Simulation summary

With r2SCAN+rVV10, we obtain for Ta₄Fe₂NiPdSn₄ [I4̄, no. 82] an atomic volume of 17.9 Å³ per atom.